Simulation summary

## TiZr2Ga2 [P4/mbm, tetragonal]
PET-OMat-S (machine-learned potential) results
ΔEf: -0.5 eV/atom

## ordered MgZn0.25Cd0.75LaIn [P-43m, cubic]
PET-MAD-S 1.6 (machine-learned potential) results
ΔEf: -0.4 eV/atom

## MnCuGa [P63/mmc, hexagonal]
SevenNet-0 (machine-learned potential) results
ΔEf: -0.1 eV/atom

## Sc4FeRh3 [I4/mmm]
PET-OMat-S (machine-learned potential) results
ΔEf: -0.8 eV/atom